First-principles data

BaSrAg2O8 (P1), on the lattice of BaSrCu2O8 | PBEsol (remark: doubtful) | electron effective mass: 2.28 m_0
Al₂AgAuO₄ (#187) | AK13 | electron effective mass: 0.59 m_0
LaTaO₄ (#61), ε_biax = +2.4% in the (001) plane | PBEsol | electron effective mass: 0.71 m_0
chalcopyrite CdSiP₂ | LDA | electron effective mass: 0.34 m_0
Ga₂S₂Te (#109), uniaxially strained by +1% along [100], zero transverse strain | LAK (remark: doubtful) | electron effective mass: 0.45 m_0
C₈H₈N₁₈O₈ (#2), ε_biax = +2% in the (001) plane | rVV10 (remark: doubtful) | electron effective mass: 8.30 m_0
CsKLaBiTe₄ (#10) | r2SCAN+D3(BJ) (remark: doubtful) | electron effective mass: 0.26 m_0
BaBF5 (Pmn21), +1% biaxial strain in the (001) plane | PBEsol | electron effective mass: 0.57 m_0